Computed values

| crystal | case | method | remark | result |
|---|---|---|---|---|
| bare W(110) | inhibitor layer of methanethiol (bound by MeSH → CH3S* + ½ H2), 1.48 nm² cell | RPBE//r2SCAN+rVV10 | r2SCAN+rVV10 missed its lab check on layers' densities and losses; its electronic state is in doubt | ΔE_rxn per added molecule, 4.7 → 6.1 nm⁻² -0.81 eV; ΔE_rxn per added molecule, 6.1 → 6.7 nm⁻² 0.05 eV; ΔE_rxn per added molecule, 6.7 → 7.4 nm⁻² 0.17 eV; ΔE_rxn per added molecule, 7.4 → 8.1 nm⁻² 0.94 eV; ΔE_rxn per added molecule, 8.1 → 8.8 nm⁻² 1.55 eV |
| non-crystalline SiO₂ with 4.1 surface OH groups per square nanometer | inhibitor layer of trichloro(propyl)silane (bound by Si(nPr)Cl3 + H* → SiC3H7Cl2* + HCl), 1.45 nm² surface unit cell | ωB97M-V//r2SCAN+rVV10 | r2SCAN+rVV10 missed its lab check on layers' densities and losses; one patch of a glass that a learned potential made; the slab has a lower form; this layer may not form | ΔE_rxn per added molecule, 0 → 0.7 nm⁻² -0.76 eV; ΔE_rxn per added molecule, 0.7 → 1.4 nm⁻² -0.63 eV; ΔE_rxn per added molecule, 1.4 → 2.1 nm⁻² -0.63 eV; ΔE_rxn per added molecule, 2.1 → 2.8 nm⁻² -0.45 eV; ΔE_rxn per added molecule, 2.8 → 3.4 nm⁻² -0.08 eV |